DFT results

Cu₂BeSiS₄ in #121 by r2SCAN -> mass per unit volume 3.66 g cm⁻³, atomization energy per atom 4.21 eV/atom
Bi₂₅FeO₃₉ in #1 by r2SCAN+U -> mass per unit volume 9.12 g cm⁻³, energy above the convex hull of competing phases 5 meV per atom
HfZr2GeO8 in I-42m by r2SCAN -> mass per unit volume 7.11 g cm⁻³, energy above the convex hull of competing phases 5 meV per atom, atomization energy per atom 6.98 eV/atom
(SF₃)(BF₄) in #198 by r2SCAN+rVV10 -> mass per unit volume 2.44 g cm⁻³, energy above the convex hull of competing phases 19 meV per atom, atomization energy per atom 4.06 eV/atom
Co₂Ni₁₃ in #2 by r2SCAN -> mass per unit volume 9.26 g cm⁻³, energy above the convex hull of competing phases 8 meV per atom, atomization energy per atom 4.66 eV/atom, density of states at the Fermi energy 1.03 per eV per atom
Be2AlCN in R3m by r2SCAN -> mass per unit volume 2.85 g cm⁻³, energy above the convex hull of competing phases 109 meV per atom, atomization energy per atom 5.44 eV/atom
NaInSb2 in P-421m by r2SCAN -> mass per unit volume 5.10 g cm⁻³, energy above the convex hull of competing phases 58 meV per atom, atomization energy per atom 2.43 eV/atom
Mn₆Al₉Si in #123 by r2SCAN -> mass per unit volume 4.50 g cm⁻³, atomization energy per atom 3.77 eV/atom, density of states at the Fermi energy 0.331 per eV per atom
BaAg₆Al₂ in #12 by r2SCAN -> mass per unit volume 7.15 g cm⁻³, atomization energy per atom 3.03 eV/atom, density of states at the Fermi energy 0.375 per eV per atom
Cd in Fm-3m, no spin by r2SCAN -> mass per unit volume 8.60 g cm⁻³, atomization energy per atom 1.05 eV/atom, density of states at the Fermi energy 0.342 per eV per atom [measured: Cd (hcp, P63/mmc): cohesive energy = 112 kJ/mol (atomisation energy); Cd (hexagonal, P63/mmc): density = 8.65 g/cm³ (298 K)]
ordered Ga₀.₂Al₀.₈As in #160 by r2SCAN -> mass per unit volume 4.01 g cm⁻³, energy above the convex hull of competing phases 4 meV per atom, atomization energy per atom 3.74 eV/atom
Li₂AlC in #160 by r2SCAN -> mass per unit volume 1.38 g cm⁻³, energy above the convex hull of competing phases 225 meV per atom, atomization energy per atom 3.55 eV/atom, density of states at the Fermi energy 0.15 per eV per atom